formula  symmetry  theory  cell volume per atom [Å³ per atom]
La8AsP2NS3  C2/m  PET-OMat-S (machine-learned potential)  27.6